an isolated pair of neutral Sn and Hf atoms, lowest electronic state found, the interaction energy over the bare nuclei's repulsion; scalar-relativistic r2SCAN (remark: not checked against measurements); screening function of the repulsive pair potential at 0.4 Å: 0.0617; screening function of the repulsive pair potential at 0.45 Å: 0.0477; screening function of the repulsive pair potential at 0.5 Å: 0.0375; screening function of the repulsive pair potential at 0.6 Å: 0.0244; screening function of the repulsive pair potential at 0.7 Å: 0.0163; screening function of the repulsive pair potential at 0.8 Å: 0.0109
gaseous FeI(CO), name: carbonyliodoiron; B2GP-PLYP-D3(BJ)//ωB97X-D3(BJ) (remark: not checked against measurements); IP_vert: 8.79 eV; IE_ad: 8.35 eV; EA_ad: 1.06 eV
bare RuAl(110), surface Ru atom (bonded to 6 Al and 4 Ru, and to 2 C and Ru of the adsorbate; 0.2 Å above the adsorbate-free surface's top heavy atom) beside reacted Ru(EtCp)2 (split into C14H17Ru (on Al and Ru) and H (on Ru)), coverage 1.00 per nm²; r2SCAN ΔSCF on r2SCAN+rVV10 geometries (remark: its lab check passed, but had no case like this; other products may be lower); Ru 3d5/2 relative binding energy (substrate line set to zero): 0.49 eV; Ru 3d5/2 XPS shift due to initial-state effects, measured from the substrate's own peak: 0.47 eV; relaxation contribution to the Ru 3d5/2 chemical shift with respect to the substrate peak: 0.02 eV
polar orthorhombic (Pca21) ZrO2 with Sr on 3.12% of the cation sites and compensating vacancies on 1.56% of the O sites, (111) film at 0% biaxial strain, one quasi-random Zr31SrO63 cell, uniform polarization reversal through the tetragonal structure; DFT (PBEsol) (remark: not checked against measurements); energy barrier for polarization reversal: 37.6 meV per formula unit; relative energy of the reversed state (initial state = 0, dopants not redistributed): 23.1 meV per formula unit; c-axis spontaneous polarization, half the polarization change on switching: 49.0 μC/cm2